Compound  Symmetry  Theory  Result
Nb$_{4}$C$_{2}$SbAs  P$\bar{6}$m2  r2SCAN  nearest neighbours (Nb–C) 2.21 Å; nearest neighbours (Nb–As) 2.67 Å; nearest neighbours (Nb–Sb) 2.91 Å
Sc3AuGa5  P-62m  r2SCAN  shear modulus 63.8 GPa; Young's modulus 158 GPa; Poisson ratio 0.24; density 7.08 g/cm³; hydrostatic bulk modulus 102 GPa; universal anisotropy index 0.25
Ca2BiCrO6  Cmc21  r²SCAN+U  mean electron mass 14.00 electron masses
TiTaV$_{4}$  F$\bar{4}$3m  r2SCAN  interband ε2 (0.5 eV) 90; interband ε2 (0.75 eV) 42; interband ε2 (1 eV) 38; interband ε2 (1.25 eV) 33; interband ε2 (1.5 eV) 32; interband ε2 (2 eV) 43
ZnNiCoF6  P-31c  HSE06  sizes of the largest moments within atomic spheres (Co) 2.65 μB; sizes of the largest moments within atomic spheres (Ni) 1.77 μB
K$_{2}$LiNpS$_{4}$  P2/m  r2SCAN  volume 25 Å³ per atom
La3Rh2IrSn3  P-62m  r2SCAN  states at the Fermi level per eV per atom of its element (La 5d) 0.85; states at the Fermi level per eV per atom of its element (La 4f) 0.11; states at the Fermi level per eV per atom of its element (Rh 4d) 0.55; states at the Fermi level per eV per atom of its element (Ir 5d) 0.52; states at the Fermi level per eV per atom of its element (Sn 5s) 0.025; states at the Fermi level per eV per atom of its element (Sn 5p) 0.67
Mn₇AuN₂  P4/mmm  r²SCAN with spin–orbit coupling  orbital moments (spins along c, Au) 0.071 μB; orbital moments (spins along c, N) -0.002 μB; orbital moments (spins along a, Au) 0.071 μB; orbital moments (spins along a, N) -0.002 μB
Rb$_{2}$MnInI$_{6}$  P$\bar{1}$  HSE06  sizes of the largest moments within atomic spheres (Mn) 4.55 μB; sizes of the largest moments within atomic spheres (In) 0.16 μB
CaGa$_{4}$  I4/mmm  r2SCAN  mean Bader charge (Ca) 1.41 e; mean Bader charge (Ga) -0.35 e
C$_{12}$H$_{8}$Ag$_{2}$FeN$_{8}$  C2/c  r²SCAN+rVV10  energy of formation 0.1 eV per atom
Pr$_{2}$Ni$_{7}$  R$\bar{3}$m  r2SCAN  net moment without 4f moments 1.63 μB per formula unit; magnetisation without 4f moments 0.14 T; spin polarisation at Fermi level percent without 4f moments -44
YMg$_{5}$Ni  Cmcm  r2SCAN  interband ε2 (3 eV) 7.6; interband ε2 (5 eV) 2.4
Ni$_{2}$IrB  Cmcm  r2SCAN  site moments (Ni) 0.25 μB; site moments (Ir) 0.19 μB
YScAu$_{6}$  Pmm2  r2SCAN  plasma frequency 4.57 eV; rms Fermi velocity 6.49 ×10⁵ m/s; resistivity times mean free path 16.3 ×10⁻¹⁶ Ω m²; lowest plasma frequency 4.12 eV; highest plasma frequency 4.87 eV; resistivity times mean free path along best axis 14.6 ×10⁻¹⁶ Ω m²
LaCe$_{2}$GeN$_{5}$  I4/mcm  r2SCAN  nearest neighbours (Ge–N) 1.86 Å; nearest neighbours (Ce–N) 2.27 Å; nearest neighbours (La–N) 2.82 Å